DFT results

## one Al atom on free-standing monolayer 1H-WSe2 with two neighbouring Se vacancies in the upper face
RPBE on r²SCAN+rVV10 geometries results
remark: the same calculation in r2SCAN+rVV10 missed its lab check
binding energy (at its deepest site, against the free atom, positive if bound): 2.03 eV
energy relative to the free atom (at the transition state for passing through): 0.56 eV
energy relative to an adatom on the pristine sheet (at its deepest site): -1.65 eV
energy relative to an adatom on the pristine sheet (at the transition state for passing through): 0.94 eV